{"formula": "MgNiPtIn", "sg": "F-43m", "xc": "r2SCAN", "mean Bader basin volume (Mg) [Å³]": 5.3, "mean Bader basin volume (Ni) [Å³]": 15.8, "mean Bader basin volume (Pt) [Å³]": 25.1, "mean Bader basin volume (In) [Å³]": 16.2}
{"formula": "rhombohedral Ba-Sr-Pd-Ga compound BaSrPdGa", "sg": "R3m", "xc": "r2SCAN+rVV10", "mean Bader basin volume (Ba) [Å³]": 42.6, "mean Bader basin volume (Sr) [Å³]": 38.3, "mean Bader basin volume (Pd) [Å³]": 31.6, "mean Bader basin volume (Ga) [Å³]": 29.9}
{"formula": "monoclinic LaAgC (lanthanum silver carbide)", "sg": "C2/m", "xc": "r2SCAN", "mean Bader basin volume (La) [Å³]": 22.8, "mean Bader basin volume (Ag) [Å³]": 24.1, "mean Bader basin volume (C) [Å³]": 15.6}
{"formula": "tetragonal Mg-Rh-Al compound MgRh2Al2", "sg": "P4/mbm", "xc": "r2SCAN", "mean Bader basin volume (Mg) [Å³]": 6.0, "mean Bader basin volume (Rh) [Å³]": 27.0, "mean Bader basin volume (Al) [Å³]": 6.8}
{"formula": "SrLaMg10", "sg": "Pmmm", "xc": "r2SCAN", "mean Bader basin volume (Sr) [Å³]": 24.3, "mean Bader basin volume (La) [Å³]": 31.5, "mean Bader basin volume (Mg) [Å³]": 24.8}
{"formula": "orthorhombic ZnSnP14 (zinc tin phosphide)", "sg": "Pnma", "xc": "r2SCAN", "mean Bader basin volume (Zn) [Å³]": 15.4, "mean Bader basin volume (Sn) [Å³]": 26.7, "mean Bader basin volume (P) [Å³]": 21.3}
{"formula": "tetragonal Ca-Au-Bi compound CaAuBi2", "sg": "I4/mmm", "xc": "r2SCAN+rVV10", "mean Bader basin volume (Ca) [Å³]": 14.3, "mean Bader basin volume (Au) [Å³]": 25.2, "mean Bader basin volume (Bi) [Å³]": 32.8}
{"formula": "Cs3AgPo", "sg": "P63/m", "xc": "r2SCAN+rVV10", "mean Bader basin volume (Cs) [Å³]": 45.1, "mean Bader basin volume (Ag) [Å³]": 40.6, "mean Bader basin volume (Po) [Å³]": 69.1}
{"formula": "Rb3TlTh2Se6", "sg": "C2/m", "xc": "r2SCAN+rVV10", "mean Bader basin volume (Rb) [Å³]": 29.3, "mean Bader basin volume (Tl) [Å³]": 32.3, "mean Bader basin volume (Th) [Å³]": 22.8, "mean Bader basin volume (Se) [Å³]": 39.8}
{"formula": "orthorhombic La-Pd-Ga compound La4PdGa3", "sg": "Pmm2", "xc": "r2SCAN", "mean Bader basin volume (La) [Å³]": 26.3, "mean Bader basin volume (Pd) [Å³]": 28.2, "mean Bader basin volume (Ga) [Å³]": 28.3}
{"formula": "tetragonal Ba2CuO4 (barium copper oxide)", "sg": "I4/mmm", "xc": "r2SCAN", "mean Bader basin volume (Ba) [Å³]": 22.6, "mean Bader basin volume (Cu) [Å³]": 7.4, "mean Bader basin volume (O) [Å³]": 12.8}
{"formula": "MoCl4", "sg": "P-31m", "xc": "r2SCAN+U+rVV10", "mean Bader basin volume (Mo) [Å³]": 12.6, "mean Bader basin volume (Cl) [Å³]": 28.2}
{"formula": "rhombohedral TlMn3Br8 (thallium manganese bromide)", "sg": "R-3m", "xc": "r2SCAN+U+rVV10", "mean Bader basin volume (Tl) [Å³]": 23.3, "mean Bader basin volume (Mn) [Å³]": 12.5, "mean Bader basin volume (Br) [Å³]": 34.9}
{"formula": "orthorhombic Ca3Rh2P3 (calcium rhodium phosphide)", "sg": "Cmcm", "xc": "r2SCAN", "mean Bader basin volume (Ca) [Å³]": 13.6, "mean Bader basin volume (Rh) [Å³]": 20.2, "mean Bader basin volume (P) [Å³]": 24.1}
{"formula": "orthorhombic La-Pt-Sn compound La3Pt2Sn3", "sg": "Cmcm", "xc": "r2SCAN", "mean Bader basin volume (La) [Å³]": 23.5, "mean Bader basin volume (Pt) [Å³]": 28.3, "mean Bader basin volume (Sn) [Å³]": 27.7}
{"formula": "orthorhombic Sr-In compound Sr5In2", "sg": "Ibam", "xc": "r2SCAN", "mean Bader basin volume (Sr) [Å³]": 26.9, "mean Bader basin volume (In) [Å³]": 74.2}
{"formula": "monoclinic Sc-Ag-In compound ScAg8In2", "sg": "C2/m", "xc": "r2SCAN", "mean Bader basin volume (Sc) [Å³]": 11.4, "mean Bader basin volume (Ag) [Å³]": 19.2, "mean Bader basin volume (In) [Å³]": 18.9}
{"formula": "orthorhombic HfPdSb (hafnium palladium antimonide)", "sg": "Pnma", "xc": "r2SCAN", "mean Bader basin volume (Hf) [Å³]": 15.7, "mean Bader basin volume (Pd) [Å³]": 19.1, "mean Bader basin volume (Sb) [Å³]": 23.2}
{"formula": "Ba3O2S", "sg": "P-3m1", "xc": "r2SCAN", "mean Bader basin volume (Ba) [Å³]": 25.9, "mean Bader basin volume (O) [Å³]": 18.9, "mean Bader basin volume (S) [Å³]": 32.6}
{"formula": "monoclinic TiC2N6H12F6", "sg": "C2/m", "xc": "r2SCAN+rVV10", "mean Bader basin volume (Ti) [Å³]": 6.4, "mean Bader basin volume (C) [Å³]": 4.2, "mean Bader basin volume (N) [Å³]": 16.2, "mean Bader basin volume (H) [Å³]": 2.6, "mean Bader basin volume (F) [Å³]": 15.3}
{"formula": "C18H11IN2O", "sg": "P-1", "xc": "r2SCAN+rVV10", "mean Bader basin volume (C) [Å³]": 10.0, "mean Bader basin volume (H) [Å³]": 6.4, "mean Bader basin volume (O) [Å³]": 17.3, "mean Bader basin volume (N) [Å³]": 13.2, "mean Bader basin volume (I) [Å³]": 46.2}
{"formula": "ICl", "sg": "P21/c", "xc": "r2SCAN+rVV10", "mean Bader basin volume (I) [Å³]": 36.6, "mean Bader basin volume (Cl) [Å³]": 29.9}
{"formula": "rhombohedral K7SrBi2B15O30", "sg": "R32", "xc": "r2SCAN", "mean Bader basin volume (K) [Å³]": 21.0, "mean Bader basin volume (Sr) [Å³]": 18.6, "mean Bader basin volume (Bi) [Å³]": 18.7, "mean Bader basin volume (B) [Å³]": 1.6, "mean Bader basin volume (O) [Å³]": 17.6}
{"formula": "rhombohedral Zr-Ru-Bi compound Zr2Ru3Bi2", "sg": "R3m", "xc": "r2SCAN", "mean Bader basin volume (Zr) [Å³]": 14.3, "mean Bader basin volume (Ru) [Å³]": 19.8, "mean Bader basin volume (Bi) [Å³]": 23.6}
{"formula": "tetragonal Sr-Ag-Al compound Sr2AgAl7", "sg": "P4mm", "xc": "r2SCAN", "mean Bader basin volume (Sr) [Å³]": 19.4, "mean Bader basin volume (Ag) [Å³]": 31.0, "mean Bader basin volume (Al) [Å³]": 21.3}
{"formula": "hexagonal Pd-Au compound PdAu15", "sg": "P-6m2", "xc": "r2SCAN", "mean Bader basin volume (Pd) [Å³]": 15.6, "mean Bader basin volume (Au) [Å³]": 17.5}
{"formula": "tetragonal Au-Zn-Al compound AuZnAl4", "sg": "P4/mmm", "xc": "r2SCAN", "mean Bader basin volume (Au) [Å³]": 38.7, "mean Bader basin volume (Zn) [Å³]": 28.5, "mean Bader basin volume (Al) [Å³]": 9.7}
{"formula": "tetragonal Ag4SnSb (silver tin antimonide)", "sg": "P4mm", "xc": "r2SCAN", "mean Bader basin volume (Ag) [Å³]": 18.8, "mean Bader basin volume (Sn) [Å³]": 23.7, "mean Bader basin volume (Sb) [Å³]": 25.9}
{"formula": "monoclinic K2Sb4O7", "sg": "C2/c", "xc": "r2SCAN", "mean Bader basin volume (K) [Å³]": 19.8, "mean Bader basin volume (Sb) [Å³]": 26.8, "mean Bader basin volume (O) [Å³]": 16.5}
{"formula": "trigonal Cs3RbAg2F9 (cesium rubidium silver fluoride)", "sg": "P-3m1", "xc": "r2SCAN", "mean Bader basin volume (Cs) [Å³]": 34.4, "mean Bader basin volume (Rb) [Å³]": 22.5, "mean Bader basin volume (Ag) [Å³]": 13.5, "mean Bader basin volume (F) [Å³]": 15.3}
{"formula": "orthorhombic Ag5SbS4", "sg": "Immm", "xc": "r2SCAN", "mean Bader basin volume (Ag) [Å³]": 20.6, "mean Bader basin volume (Sb) [Å³]": 19.6, "mean Bader basin volume (S) [Å³]": 21.9}
{"formula": "trigonal Pb2Bi2Te4S", "sg": "P-3m1", "xc": "r2SCAN+rVV10", "mean Bader basin volume (Pb) [Å³]": 26.0, "mean Bader basin volume (Bi) [Å³]": 27.1, "mean Bader basin volume (Te) [Å³]": 40.0, "mean Bader basin volume (S) [Å³]": 28.8}